Task: estimate the AM05 result for Li3Lu2ScTe6 [P-31m].
Answer: hole effective mass (harmonic mean over directions) 0.270 mₑ and E_mix (ref. LiLuTe2 and LiScTe2, both P-3m1) 2.230 meV/atom

Task: estimate the r²SCAN+rVV10 result for V4Rh4Ga2BiSb [I-4] (remark: doubtful).
Answer: hole effective mass (harmonic mean over directions) 0.791 mₑ

Q: What does LAK give for Cs3Au2Br [Immm]?
A: The hole effective mass (harmonic mean over directions) is 1.039 mₑ.

Task: estimate the DFT-PBEsol result for Cs2SrSn2Se3S [Cm] (remark: doubtful).
Answer: hole effective mass (harmonic mean over directions) 0.573 mₑ

Task: estimate the DFT (r2SCAN) result for Rb5NaC2O6F2 [Pm] (remark: doubtful).
Answer: hole effective mass (harmonic mean over directions) 5.844 mₑ

Task: estimate the r²SCAN+D3(BJ) result for MgBi2F12 [P-1] (remark: doubtful).
Answer: hole effective mass (harmonic mean over directions) 4.466 mₑ

Q: What does rev-vdW-DF2 give for Sr3BaS4 [Pm-3m]?
A: The hole effective mass (harmonic mean over directions) is 0.512 mₑ, the Voigt–Reuss–Hill shear modulus is 32.50 GPa, the Young's modulus E in the Hill approximation is 79.86 GPa, the elastic stiffness constant C11 is 114.5 GPa and the elastic stiffness constant C12 is 16.26 GPa.

Q: What does DFT (r2SCAN) give for Sr2TlIO6 [R3] (remark: doubtful: two programs disagree under PBEsol)?
A: The hole effective mass (harmonic mean over directions) is 3.274 mₑ.

Task: estimate the DFT (r2SCAN) result for Ba2Ca2As2O [I4/mmm].
Answer: hole effective mass (harmonic mean over directions) 0.300 mₑ

Task: estimate the DFT (r2SCAN) result for CaSe3 [Aea2].
Answer: hole effective mass (harmonic mean over directions) 0.576 mₑ

Task: estimate the DFT-PBEsol result for BaCaCdO3 [Cmcm] (remark: doubtful).
Answer: hole effective mass (harmonic mean over directions) 2.196 mₑ

Q: What does PBEsol+D3 give for AgCu3O2 [P2] (remark: doubtful: the gap is so narrow that the bands may be inverted)?
A: The hole effective mass (harmonic mean over directions) is 0.394 mₑ.

Q: What does r²SCAN+D3(BJ) give for PbHgBr2I2 [C2/m] (remark: doubtful)?
A: The hole effective mass (harmonic mean over directions) is 0.565 mₑ.

Q: What does DFT (LDA) give for YInS2 [R-3m]?
A: The hole effective mass (harmonic mean over directions) is 0.255 mₑ.

Task: estimate the r²SCAN+SOC result for Rb2ThPbS4 [P2/m].
Answer: hole effective mass (harmonic mean over directions) 0.623 mₑ

Q: What does TM give for ScAlF6 [Fm-3m] (remark: doubtful)?
A: The hole effective mass (harmonic mean over directions) is 2.968 mₑ.

Q: What does r²SCAN-L give for ReAlGe [P4/nmm] (remark: doubtful)?
A: The hole effective mass (harmonic mean over directions) is 0.255 mₑ.

Task: estimate the DFT-PBEsol result for Ca4ScGa5O13 [I-4] (remark: doubtful).
Answer: hole effective mass (harmonic mean over directions) 3.773 mₑ

Task: estimate the DFT (r2SCAN) result for ScGa5N6 [P3m1].
Answer: hole effective mass (harmonic mean over directions) 0.587 mₑ

Q: What does DFT (r2SCAN) give for Rb4AuI3 [Cmmm] (remark: doubtful)?
A: The hole effective mass (harmonic mean over directions) is 3.769 mₑ.

Task: estimate the r²SCAN+D4 result for K3RbBr4 [Cmmm].
Answer: hole effective mass (harmonic mean over directions) 1.409 mₑ

Task: estimate the DFT-PBEsol result for Mg4SiGe3N8 [P1].
Answer: hole effective mass (harmonic mean over directions) 1.768 mₑ, Voigt–Reuss–Hill shear modulus 88.31 GPa, Young's modulus E in the Hill approximation 223.8 GPa, highest zone-center phonon frequency of the computed cell 841.5 cm^-1, E_mix (ref. MgSiN2 and MgGeN2, both Pna21) 3.494 meV/atom and ν_H 0.267

Task: estimate the DFT-PBEsol result for In2GaAl2Sb5 [I-4m2] (remark: doubtful: the gap is so narrow that the bands may be inverted).
Answer: hole effective mass (harmonic mean over directions) 0.058 mₑ

Q: What does DFT (LDA) give for In2AlGaO6 [Cm] (remark: doubtful)?
A: The hole effective mass (harmonic mean over directions) is 1.554 mₑ.